binary-encounter-Bethe (BEB) theory on G0W0 levels//ωB97X-D3(BJ) predicts that gaseous TiCl3I (name: trichloroiodotitanium) (remark: not checked against measurements) has an electron-impact total ionization cross section (TICS) at 100 eV of 17.6 Å², an electron-impact total ionization cross section (TICS) at 200 eV of 13.5 Å², an electron-impact total ionization cross section (TICS) at 500 eV of 7.69 Å² and an electron-impact total ionization cross section (TICS) at 1000 eV of 4.61 Å².